Ti2TaCu6 [No. 191], at 4.5 GPa | SevenNet-0 (machine-learned potential) | volume: 13.1 A^3/atom